One impact of a neutral 50 eV Ar atom on fluorinated monoclinic HfO2(-111), with 18.3 F per nm² (incident along the normal, on a line that passes 1.14 Å from F 1.0 Å above the top and 1.30 Å from Hf 0.5 Å below the top, slab at 0 K) was studied in RPBE on r²SCAN geometries (remark: not checked against measurements; one trajectory, not a mean), where its lasting energy change (of the relaxed slab holding the Ar and whatever left it, at rest, over the untouched slab and the free projectile) equals 6.67 eV.

gaseous TeCl(NiPr2) was studied in PBE0-D3(BJ), where its molecular dipole equals 3.30 D, its E$_{HOMO}$ equals -6.12 eV, its computed H-L gap equals 4.31 eV, its zero-point correction equals 515.0 kJ/mol, its S⦵(298 K) equals 467 J/(mol K) and its harmonic vibrational frequency of the most intense IR band equals 3130 cm-1.

Within r²SCAN-D4//ωB97X-D3(BJ), gaseous Ge(CH2SiMe3)Cl3 (name: trichloro(trimethylsilylmethyl)germane) (remark: not checked against measurements) is found to have a VIE of 9.78 eV, an adiabatic ionization energy (AIE) of 9.29 eV, an adiabatic electron affinity EA_ad of 1.43 eV and a vertical detachment energy of the anion of 3.16 eV.

a 5-layer-thick MoS$_2$ nanosheet stacked in the order AbA, CaC, AbA, CaC, AbA (site order: bottom to top, uppercase = anion) was studied in rev-vdW-DF2 with spin-orbit coupling (remark: not checked against measurements), where its atom-averaged electrostatic potential of layer 2 minus that of layer 1 (counting from the bottom) equals 70.0 mV, its atom-averaged electrostatic potential of layer 3 minus that of layer 2 (counting from the bottom) equals -60.0 mV, its atom-averaged electrostatic potential of layer 4 minus that of layer 3 (counting from the bottom) equals 60.0 mV and its atom-averaged electrostatic potential of layer 5 minus that of layer 4 (counting from the bottom) equals -70.0 mV.